compound	system	functional	remark	result
the reaction BH2Cl* → BH2* + Cl* on W(110)	-	rev-vdW-DF2	-	TS B···Cl distance (bond cleavage) 2.29 Å; magnitude of the imaginary vibrational wavenumber at the saddle point, slab kept rigid 239 1/cm; Bader charge on the adsorbate in the transition state (net) -0.98 e; ZPE difference between transition state and initial state -0.05 eV
α-cristobalite SiO₂(101) surface with 4.9 single silanol groups per nm²	C atom (in C7H12HfNS; bonded to H, 2 C and Hf; one of 5 alike) of the adsorbed product of the step O-Hf(C5H5)(NMe2)2* + H2S → O-Hf(C5H5)(NMe2)(SH)* + HNMe2 (earlier: HfCp(NMe2)3 binds at O-H and loses NMe2 as HNMe2), θ = 0.61 nm⁻²	r2SCAN on r2SCAN+rVV10 geometries	the product may have lower forms	ground-state Bader charge of C -0.13 e; atoms-in-molecules (AIM) charge on C with the core vacancy present and its charge counted -1.28 e; number of electrons gained by the adsorbate on core-hole formation from Bader analysis, which overestimates the charge transfer 0.11; full span of initial-state C 1s XPS shifts within the set of like atoms (highest − lowest) 0.12 eV